First-principles data

* AlH3Cl adsorbed on the Ru(0001) surface: rev-vdW-DF2 q_Bader(ads) 0.25 e, work-function difference between the surface with and without the adsorbate, one adsorbate per 1.02 nm² 0.36 eV, upper end of the adsorbate's harmonic vibrational spectrum 1728 1/cm